DFT results

AlI3Cl4 in Pmn21 | r2SCAN+rVV10 | average volume per atom: 35 Å³ per atom
Ba3GaSbO7 in I4mm | hybrid DFT (HSE06) | average volume per atom: 15 Å³ per atom
TaGa in Cmcm | DFT (r2SCAN) | average volume per atom: 16 Å³ per atom
Ba2PtIn3 in Cm | DFT-PBEsol | average volume per atom: 29 Å³ per atom